We ran WC on Ba3Hf3Al2 (space group P-4m2) (under 3 GPa) and found that its density of states N(E) averaged over approximately EF ± 0.2 eV is 1.193 states/eV per atom.
When Ni2InSn (space group P4mm) (under 4 GPa) is calculated with PBE, the density of states N(E) averaged over approximately EF ± 0.2 eV is 0.380 states/eV per atom and the mean Fermi speed is 6.023 10⁵ m/s.